Calculated properties

formula & space group & theory & result \\
\hline
YScPd₄Al₂ & P6̄m2 & r²SCAN & C11 182 GPa; C12 104 GPa; C13 87.6 GPa; C33 169 GPa; C44 35.6 GPa \\
Sr2FeScAsO3 & P4/nmm & r²SCAN & valence-band hole effective mass within the ab plane 0.70 mₑ \\